Simulation summary

Mn₃Rh₄Sc (Im-3m) by r2SCAN + SOC -> orbital moments (spins along a, Mn) 0.013 μB, orbital moments (spins along a, Rh) 0.008 μB
Ag₂Br₇K₃ (I4/mmm) by r2SCAN+rVV10 -> electrons per atom (filled shells, K 3p) 6.0, band centre from the Fermi level (filled shells, K 3p) -12.91 eV, electrons per atom (filled shells, Ag 4d) 9.6, band centre from the Fermi level (filled shells, Ag 4d) -3.86 eV, electrons per atom (filled shells, Br 4p) 5.6, band centre from the Fermi level (filled shells, Br 4p) -2.02 eV
AgH₆IrRb₂ (P-3m1) by r2SCAN meta-GGA -> mean Bader charge (Rb) 0.82 e, mean Bader charge (Ir) 0.10 e, mean Bader charge (Ag) 0.22 e, mean Bader charge (H) -0.33 e
Ge₂ScY (Amm2) by r2SCAN meta-GGA -> volume 21.0 Å³/atom
PdSi₂Y₂ (C2/m) by r2SCAN meta-GGA -> magnetisation 0.072 T, spin polarisation at Fermi level 22 %
La2AuGe3 (Imm2) by r2SCAN meta-GGA -> computed band gap with spin-orbit coupling 0.00 eV
Mn5AuS8 (F-43m) by r2SCAN + SOC -> spin magnetisation 0.44 T
Mn₂Pt₅Rh (Pbam) by r2SCAN meta-GGA -> electrons per atom (filled shells, Mn 3d) 5.5, band centre from the Fermi level (filled shells, Mn 3d) -2.78 eV, electrons per atom (filled shells, Rh 4d) 8.3, band centre from the Fermi level (filled shells, Rh 4d) -2.46 eV, electrons per atom (filled shells, Pt 5d) 9.0, band centre from the Fermi level (filled shells, Pt 5d) -3.54 eV
Zn3In2O6 (P21/m) by r2SCAN meta-GGA -> r2SCAN gap without the coupling 1.21 eV; vs measured: Zn3In2O6 (lamellar, wurtzite-type ZnO slabs interspersed with InO3 lamella, R-3m): band gap = 2.6 eV
CsTi3F9 (C2/m) by HSE06 hybrid DFT -> computed band gap 0.00 eV
Ta₂Ti₂Zn (Fmmm) by r2SCAN meta-GGA -> mean spins with what they induce (Ti) 0.78 μB
As₄Ca₂NiPt₃ (P-4m2) by r2SCAN meta-GGA -> quadrupole coupling size (Ni) 1.43 MHz, highest NQR line (Ni) 0.713 MHz
La₄PdSn (P2₁/m) by r2SCAN meta-GGA -> energy of formation -0.59 eV/atom
BiBr₂O₂Y (P4mm) by r2SCAN+rVV10 -> volume 20.4 Å³/atom
P₃Pd₆Sr₂ (P-62m) by r2SCAN meta-GGA -> plasma frequency 2.75 eV, rms Fermi velocity 4.81 ×10⁵ m/s, resistivity times mean free path 32.2 ×10⁻¹⁶ Ω m², lowest plasma frequency 2.50 eV, highest plasma frequency 3.20 eV, resistivity times mean free path along best axis 22.3 ×10⁻¹⁶ Ω m²
CsCl-type AgLi by r2SCAN meta-GGA -> interband ε2 (0.5 eV) 25, interband ε2 (0.75 eV) 25, interband ε2 (1 eV) 34, interband ε2 (1.25 eV) 27, interband ε2 (1.5 eV) 11, interband ε2 (2 eV) 4.0